Formula  Space group  Functional  Remark  Formation energy [eV/atom]
Al3As2BiGaSb  Cm  LDA  doubtful: it includes the strain energy of another functional's geometry  -0.19